First-principles data

ωB97X-D3(BJ) run on transition state of the gas-phase ligand exchange NbH3Cp2 + AlCl3 → NbH2Cp2Cl + AlHCl2, on the singlet surface finished: length of the breaking Nb–H bond = 2.37 angstrom, MBO(Nb–H) for the breaking bond = 0.28, length of the breaking Al–Cl bond = 2.16 angstrom, MBO(Al–Cl) for the breaking bond = 0.92, Nb···Cl separation in the nascent bond = 3.23 angstrom, MBO(Nb···Cl) for the bond being formed = 0.25